Calculated properties

Formula	Case	Theory	Remark	Result
a-InGaZnO (In:Ga:Zn = 5:1:3)	In atom (bonded to 6 O; 2.58 Å from the defect) at interstitial H (charge -1; as a hydroxyl; nearest metals In at 2.4 Å, In at 2.6 Å, In at 2.6 Å, Ga at 2.7 Å and In at 3.0 Å)	HSE06 on r2SCAN geometries	such values missed their lab check, which had only other elements; a learned potential made the glass; the structure isn't a minimum in HSE06; it may ionize in a larger cell; metals trap two of the electrons, and in HSE06 such forms are almost never as stable as charge +1	¹¹⁵In NQCC (C_Q) -220 MHz
a-In-Ga-O (cation ratio In:Ga = 2:1)	In atom (bonded to 5 O at 2.03 to 2.16 Å), sample 2, generated by quenching, no defect introduced	HSE06 on r2SCAN geometries	such values missed their lab check, which had only other elements; a learned potential made the glass	¹¹⁵In NQCC (C_Q) 300 MHz
a-In-Ga-O (cation ratio In:Ga = 3:1)	In atom (neighbours O at 2.15, 2.16, 2.18, 2.22, 2.22 and 2.27 Å; nearest metal In at 3.25 Å; 2.56 Å from the defect) at interstitial H (charge +1; as a hydroxyl; nearest metals In at 2.5 Å, In at 2.6 Å, In at 2.8 Å, In at 2.9 Å and In at 2.9 Å)	r²SCAN	such values missed their lab check, which had only other elements; a learned potential made the glass	¹¹⁵In NQCC (C_Q) 152 MHz; EFG asymmetry parameter η 0.37
amorphous In-Ga-Zn oxide (In:Ga:Zn = 3:1:2)	In atom (bonded to 6 O at 2.13 to 2.33 Å), defect-free, quenched sample 1	r2SCAN with semicore states	such values missed their lab check, which had only other elements; a learned potential made the glass	¹¹⁵In NQCC (C_Q) -216 MHz
amorphous In-Ga-Zn oxide (In:Ga:Zn = 1:1:2)	In atom (with a share of the trapped electrons; neighbours O at 2.10, 2.15, 2.19 and 2.31 Å; nearest metal In at 2.80 Å; 2.64 Å from the defect) at interstitial H (charge -1; as a hydroxyl; nearest metals Ga at 2.4 Å, In at 2.6 Å, Zn at 2.9 Å, Ga at 3.1 Å and Ga at 3.3 Å)	r²SCAN	such values missed their lab check, which had only other elements; a learned potential made the glass; metals trap two of the electrons, and in HSE06 such forms are almost never as stable as charge +1; includes a lasting rearrangement of the glass	¹¹⁵In NQCC (C_Q) -187 MHz; EFG asymmetry parameter η 0.85
InGaZnO4 in the amorphous phase	In atom (bonded to 6 O; to 5 O without the defect; 3.95 Å from the defect) at interstitial H (charge -1; as H on metal; nearest metals Ga at 1.6 Å, In at 2.1 Å, In at 2.7 Å, Zn at 3.3 Å and In at 3.4 Å)	r²SCAN	such values missed their lab check, which had only other elements; a learned potential made the glass; usually not the lowest form at this charge	¹¹⁵In NQCC (C_Q) -285 MHz; EFG asymmetry parameter η 0.63
a-In-Zn-O (cation ratio In:Zn = 5:1)	In atom (bonded to 6 O at 2.10 to 2.36 Å), sample 1, generated by quenching, no defect introduced	r²SCAN	such values missed their lab check, which had only other elements; a learned potential made the glass	¹¹⁵In NQCC (C_Q) 191 MHz; EFG asymmetry parameter η 0.54
amorphous In-Ga-Zn oxide (In:Ga:Zn = 2:1:1)	In atom (bonded to 5 O and 1 H; to 6 O without the defect; 2.25 Å from the defect) at an O vacancy holding two H (charge 0; as two H on metals; the missing O was bonded to 3 In and 1 Zn; nearest metals In at 2.0 Å, In at 2.2 Å, In at 2.3 Å, Zn at 3.1 Å and Ga at 3.6 Å)	HSE06 on r2SCAN geometries	such values missed their lab check, which had only other elements; a learned potential made the glass	¹¹⁵In NQCC (C_Q) 148 MHz
amorphous In-Ga-Zn oxide (In:Ga:Zn = 1:3:2)	In atom (bonded to 6 O at 2.05 to 2.39 Å), defect-free, quenched sample 7	LAK on r2SCAN geometries	such values missed their lab check, which had only other elements; a learned potential made the glass	¹¹⁵In NQCC (C_Q) 244 MHz
a-InGaZnO (In:Ga:Zn = 5:1:6)	In atom (bonded to 6 O at 2.12 to 2.36 Å), sample 4, generated by quenching, no defect introduced	HSE06 on r2SCAN geometries	such values missed their lab check, which had only other elements; a learned potential made the glass; the sign means little, as η is near 1	¹¹⁵In NQCC (C_Q) 183 MHz
a-In-Zn-O (cation ratio In:Zn = 1:2)	In atom (bonded to 5 O and 1 H; to 6 O without the defect; 2.05 Å from the defect) at an O vacancy holding one H (charge +1; as H on metal; the missing O was bonded to 3 In and 1 Zn; nearest metals Zn at 2.1 Å, In at 2.1 Å, In at 2.6 Å, In at 3.1 Å and In at 3.2 Å)	LAK on r2SCAN geometries	such values missed their lab check, which had only other elements; a learned potential made the glass	¹¹⁵In NQCC (C_Q) -268 MHz
a-InGaZnO (In:Ga:Zn = 1:4:1)	In atom (bonded to 6 O at 2.10 to 2.31 Å), sample 2, generated by quenching, no defect introduced	LAK on r2SCAN geometries	such values missed their lab check, which had only other elements; a learned potential made the glass; the sign means little, as η is near 1	¹¹⁵In NQCC (C_Q) 187 MHz